LaYCu2O6 in R32 was studied in MACE-MPA-0 (machine-learned potential), where its highest zone-centre vibration of the computed cell equals 520.4 cm⁻¹.
AuK₂Br₃Cl in Amm2, orthorhombic was studied in DFT-r2SCAN, where its highest zone-centre vibration of the computed cell equals 234.6 cm⁻¹ and its energy of mixing from K2AuBr4 and K2AuCl4 in the P4/mmm structure equals 0.001 meV/atom.
I₂Cl in C2, monoclinic was studied in rVV10, where its highest zone-centre vibration of the computed cell equals 230.8 cm⁻¹.
MgMnSr₂O₂Se₂ in Cm, monoclinic was studied in DFT-r2SCAN, where its highest zone-centre vibration of the computed cell equals 646.0 cm⁻¹ and its largest spin moment on one atom equals 3.900 μB.
BaHBrCl in Pm was studied in DFT-r2SCAN, where its highest zone-centre vibration of the computed cell equals 4384 cm⁻¹ and its energy of mixing from BaHBr2 and BaHCl2 in the P2/m structure equals 11.70 meV/atom.
Cs2TlTaSe4 in I-42m was studied in DFT-r2SCAN, where its highest zone-centre vibration of the computed cell equals 273.7 cm⁻¹.
AlIn2BNP3 in Cm was studied in DFT-r2SCAN, where its highest zone-centre vibration of the computed cell equals 834.8 cm⁻¹ and its energy of mixing from Al3BNP3 and In3BNP3 in the Cm structure equals -44.51 meV/atom.
Within DFT-r2SCAN, lithium metastannate in C2/c, monoclinic is found to have a highest zone-centre vibration of the computed cell of 659.1 cm⁻¹.
BaSrSe2O8 in P-3m1 was studied in DFT-r2SCAN, where its highest zone-centre vibration of the computed cell equals 919.1 cm⁻¹.
Within PET-OMat-S (machine-learned potential), Ni₃Na₂ in C2/m, monoclinic is found to have a highest zone-centre vibration of the computed cell of 305.4 cm⁻¹.
ScCo2Ag in P4/mmm was studied in PET-OMat-S (machine-learned potential), where its highest zone-centre vibration of the computed cell equals 276.4 cm⁻¹.
wurtzite MgO in P63mc was studied in DFT-PBEsol, where its highest zone-centre vibration of the computed cell equals 526.0 cm⁻¹.